First-principles data

[r2SCAN with spin–orbit coupling] trigonal ordered ZnTe0.8Se0.2 (P3m1) (remark: The undoped crystal's own electrons and holes change the coefficient by 10 μV/K or more up to 10¹⁸ per cm³ at 900 K, and the second set's often at heavier doping and lower temperature too. Those values hang on the gap, and on giving electrons and holes the same relaxation time. r2SCAN usually makes a gap too narrow. HSE06 gives these bands a gap of 1.22 eV): undoped conductivity over relaxation time (c, 600 K) = 0.00016 ×10¹⁸ per Ω m s, undoped conductivity over relaxation time (c, 900 K) = 0.0025 ×10¹⁸ per Ω m s
[r2SCAN with spin–orbit coupling] hexagonal Ba2Zn2Sb2O (P63/mmc) (remark: The undoped crystal's own electrons and holes change the coefficient by 10 μV/K or more up to 10¹⁹ per cm³ at 900 K, and the second set's often at heavier doping and lower temperature too. Those values hang on the gap, and on giving electrons and holes the same relaxation time. r2SCAN usually makes a gap too narrow. HSE06 gives these bands a gap of 0.85 eV): undoped conductivity over relaxation time (a, 300 K) = 9.2e-06 ×10¹⁸ per Ω m s